formula & system & method & remark & result \\
\hline
SiF4 adsorbed on amorphous Si3N4 (NH2: 4.3 nm⁻², NH: 4.3 nm⁻²) & non-dissociative adsorption, θ = 0.86 nm⁻² & r2SCAN+rVV10 & one small patch, and a learned potential made the glass; the surface is metastable, as it has a lower form; at best metastable, as a reacted form is lower in r2SCAN+rVV10 & shortest bond from adsorbate Si to surface N 2.02 Å; shortest hydrogen bond (N-H···F, from the surface's H to the acceptor) 2.19 Å; largest change in Si-F bond length on adsorption 0.063 Å \\
SiH2Cl2 adsorbed on bare TiN(100) & coverage 0.86 per nm², intact & rev-vdW-DF2 & at best metastable, as a reacted form is lower in r2SCAN+rVV10 & shortest bond from adsorbate Si to surface N 1.75 Å \\
SiH2(NEt2)2 adsorbed on bare cubic TaN(100), distorted & coverage 0.65 per nm², intact & rev-vdW-DF2 & the thin slab distorts; the surface is metastable, as it has a lower form & shortest bond from adsorbate Si to surface N 1.76 Å \\